Formula	Space group	Method	Remark	Result
VNi	Pm-3m	MS-B86bl	doubtful	ΔE$_{f}$ -0.06 eV atom⁻¹
W2VB4	Immm	DFT-PBEsol	-	bulk modulus B$_{0}$ 336 GPa